DFT results

| Formula | Symmetry | System | Theory | Remark | Surface energy γ [J m⁻²] | lab value |
|---|---|---|---|---|---|---|
| La2CdSi | Amm2 | (010) surface, 4.5 Å film | GGA-PBE | - | 0.8 | - |
| rock-salt hafnium nitride(001) | Fm-3m, #225 | film 4.5 angstroms in thickness | PW91 | doubtful: it includes the strain energy of another functional's geometry | 1.5 | - |
| Ga2AlPAs2(11-20) | P3m1, #156 | film 4.0 angstroms in thickness | PET-OMAD-S (machine-learned potential) | - | 0.6 | - |
| CoPtNi(110) | I4mm, #107 | film 3.7 angstroms in thickness | GGA-PBEsol | - | 2.5 | - |
| NbWSi4(100) | C2/m, #12 | film 4.0 angstroms in thickness | PET-MAD-S 1.6 (machine-learned potential) | - | 1.9 | - |
| scandia(0001) | R-3c, #167 | film 7.2 angstroms in thickness | GGA-PBEsol | doubtful: it includes the strain energy of another functional's geometry | 1.1 | - |
| Si3CGe2(100) | Imm2, #44 | film 7.3 angstroms in thickness | DFT-LDA | doubtful: it includes the strain energy of another functional's geometry | 1.3 | - |
| Hg2ZnTe3(010) | Imm2, #44 | film 13.8 angstroms in thickness | Stillinger-Weber (force field) | - | 0.4 | - |
| InGaN2(100) | Pmn2_1, #31 | film 10.2 angstroms in thickness | GGA-PBE | - | 1.2 | - |
| Ta2NbGe6(001) | C222, #21 | film 13.6 angstroms in thickness | DFT-LDA | doubtful: it includes the strain energy of another functional's geometry | 2.2 | - |
| PbSnSSe | R3m | (11-20) surface, 6.4 Å film | GGA-PBEsol | - | 0.5 | - |
| PdNiGe(100) | P4/nmm, #129 | film 3.6 angstroms in thickness | GGA-PBE | - | 1.4 | - |
| Al3PSb2 | Imm2 | (100) surface, 10.5 Å film | GGA-PBEsol | - | 0.7 | - |
| Si2CGe(11-20) | P3m1, #156 | film 8.7 angstroms in thickness | PBE+D3(BJ) | doubtful: it includes the strain energy of another functional's geometry | 0.5 | - |
| L10 FePt | P4/mmm | (110) surface, 7.6 Å film | WC | doubtful: it includes the strain energy of another functional's geometry | 2.5 | - |
| CuAl4(001) | Immm, #71 | film 14.0 angstroms in thickness | EAM (force field) | - | 1.0 | - |
| CuAlTe2 | I-42d | (110) surface, 6.4 Å film | GGA-PBE | doubtful: it includes the strain energy of another functional's geometry | 0.3 | - |
| iron palladium(10-10) | R-3m, #166 | film 5.4 angstroms in thickness | MEAM (force field) | - | 2.0 | - |
| orthorhombic MgSiN2 | Pna21 | (100) surface, 13.2 Å film | GGA-PBEsol | - | 2.0 | - |
| 2H-CuScO2 | P63/mmc | (11-20) surface, 6.5 Å film | GGA-PBE | - | 0.9 | - |
| zinc-blende cadmium sulphide(110) | - | film 8.2 angstroms in thickness | PBE+D3 | - | 0.6 | - |
| HfC | P63mc | (11-20) surface, 7.6 Å film | MACE-MPA-0+D3(BJ) (machine-learned potential) | - | 1.0 | HfC (phase not stated): mean surface energy 1.825 J/m² (1773 K, multiphase equilibrium) |
| ScGa(110) | Pm-3m, #221 | film 14.2 angstroms in thickness | r²SCAN | doubtful: it includes the strain energy of another functional's geometry | 1.2 | - |
| InAlAsSb(11-20) | R3m, #160 | film 6.5 angstroms in thickness | revPBE+D3 | doubtful: it includes the strain energy of another functional's geometry | 0.6 | - |
| GaAl3As3Bi(11-20) | R3m, #160 | film 4.1 angstroms in thickness | PET-OMat-S (machine-learned potential) | - | 0.4 | - |
| Cu3Ti-type Cu3Sn(100) | - | film 4.3 angstroms in thickness | PBEsol+D3(BJ) | doubtful: it includes the strain energy of another functional's geometry | 1.8 | - |
| beta-Ge3N4 | P63/m | (0001) surface, 6.2 Å film | GGA-PBEsol | - | 2.1 | - |
| InGaNAs | P3m1 | (11-20) surface, 7.5 Å film | GGA-PBEsol | - | 0.5 | - |
| CrB-type ZrNi(010) | - | film 4.9 angstroms in thickness | PET-OMAD-S (machine-learned potential) | - | 1.4 | - |
| PtPdCu2 | C2/m | (010) surface, 8.2 Å film | EAM (force field) | - | 2.2 | - |
| gupeiite (triiron silicide) | - | (110)-oriented surface, film 4.0 angstroms in thickness | MACE-MPA-0 (machine-learned potential) | - | 2.2 | - |
| rutile VO2 | P42/mnm | (001) surface, 7.1 Å film | MACE-MPA-0 (machine-learned potential) | - | 1.4 | - |